Within BSE on r2SCAN, (H3O)Cl [R3m] is found to have an O K-edge linear dichroism of 9.346 Mb and a BSE core-exciton binding energy of the first O K-edge peak of 0.8 eV.
Cd2P3Cl [C2/c] was studied in r2SCAN meta-GGA, where its effective mass of electrons equals 0.39 m₀.
Within linear response in PBEsol, Pd2AuH2 [I4/mmm] is found to have an electron-phonon coupling constant λ of 0.94.
Within HSE06 hybrid DFT, bismuth selenochloride (BiSeCl) [C2/m] is found to have a calculated VBM–CBM gap of 1.84 eV.
La2YGa2 [P4/mbm] was studied in r2SCAN meta-GGA, where its formation energy from the elements equals -0.58 eV atom⁻¹.
Within r2SCAN meta-GGA, Co2MnO6 [C2/m] is found to have a density of 5.38 g cm⁻³, a cohesion energy of 4.69 eV atom⁻¹ and a DOS at E_F of 0.24 per eV per atom.
Within DFT (PBEsol), CuBe2AlB2 [P-4m2] is found to have an intrinsic resistivity at 300 K of 7.8 uOhm cm.
NbNTeO7 [C2] was studied in r2SCAN+D4, where its density equals 4.01 g cm⁻³.
NaCu2TaS4 [P-42m] was studied in r2SCAN+rVV10, where its average volume per atom equals 23.6 Å³/atom.
Within r2SCAN+rVV10, from the optical spectrum, LuBiTe [P4/nmm] is found to have a plasma frequency of the Drude term of 4.76 eV.
CuAlCl4 [P-42c] was studied in r2SCAN+rVV10, where its density equals 2.75 g cm⁻³ and its cohesion energy equals 3.63 eV atom⁻¹.
Within r2SCAN meta-GGA, HfSiAs [P4/nmm] is found to have an electrical resistivity due to phonon scattering at 300 K in the direction of highest conductivity, calculated with r²SCAN of 13.38 uOhm cm, a r2SCAN electrical resistivity anisotropy ratio (max/min) of 5.02, a phonon contribution to the electrical resistivity at 77 K (Ziman formula) of 2.45 uOhm cm, a temperature coefficient of resistivity (TCR) due to electron-phonon scattering at 300 K, calculated with r2SCAN of 0.38 % per K, a τ_Drude (300 K, r2SCAN) of 9.9 fs and a Drude plasma frequency calculated with r2SCAN of 5.20 eV.
SrHfP2 [R-3m] was studied in DFT (PBEsol), where its intrinsic resistivity at 300 K equals 31.7 uOhm cm.
Within r2SCAN+rVV10, Cs2PbGeI6 [Fm-3m] is found to have a formation energy from the elements of -1.03 eV atom⁻¹.
Within r2SCAN+D4, mercuric fluoride (HgF2) [P-421m] is found to have a net magnetization of 0.00 μB per atom.
TlBiCl2F2 [R-3m] was studied in r2SCAN meta-GGA, where its net magnetization equals 0.00 μB per atom.
Within r2SCAN meta-GGA, alpha-rubidium carbonate [P63/mmc] is found to have a high-frequency relative permittivity of 2.32, a lowest zone-center optical phonon frequency of 3 cm⁻¹ and a highest phonon frequency at Γ with the non-analytical term correction of 1498 cm⁻¹.
Ti4OS7 [P21/m] was studied in r2SCAN meta-GGA, where its average volume per atom equals 19.6 Å³/atom.
Within r2SCAN meta-GGA, Ti2SiN [P63/mmc] is found to have a formation energy from the elements of -1.29 eV atom⁻¹.
Within r2SCAN meta-GGA, LiBeVO4 [Cmcm] (temperature: 300) is found to have a largest principal value of the r2SCAN BTE lattice thermal conductivity tensor at 300 K of 15.05 W/(m·K), an average lattice thermal conductivity κ_L at 300 K without isotope scattering (Boltzmann transport equation, r2SCAN) of 7.26 W/(m·K), a 4ph scattering rate Γ_4ph normalised by the total rate for heat-carrying modes at 300 K (BTE with r2SCAN force constants) of 17 %, a phonon mean free path at which the normalized cumulative κ_L reaches 0.5 (BTE with r2SCAN, T = 300 K) of 17.6 nm, a κ_lat along the a axis at 300 K from the phonon Boltzmann equation in r2SCAN of 3.05 W/(m·K) and a phonon thermal conductivity along b at 300 K from r²SCAN Boltzmann transport calculations of 3.62 W/(m·K).
Within r2SCAN, for the best-conducting or the mean polarisation, ZrCu2Zn [Fm-3m] is found to have an energy of the lowest-lying plasmon mode for the most conducting or the mean polarization of 14.66 eV.
Ni3MnO4 [Pm-3m] was studied in r2SCAN+U, where its net magnetization equals 0.00 μB per atom.
Within r2SCAN meta-GGA, Al2B [P-3m1] is found to have a formation energy from the elements of 0.02 eV atom⁻¹.
titanyl sulfate (TiO(SO4)) [Cmcm] was studied in r2SCAN+D4, where its calculated lowest direct bandgap equals 2.67 eV.